BeMg₃S₂Te₂ [R3m, no. 160] was studied in PBEsol, where its hole mass (harmonic mean over directions) equals 0.438 m_e, its shear modulus (Hill average) equals 17.28 GPa, its Young's modulus (Hill average) equals 46.47 GPa, its elastic constant C11 equals 79.81 GPa and its elastic constant C12 equals 35.29 GPa.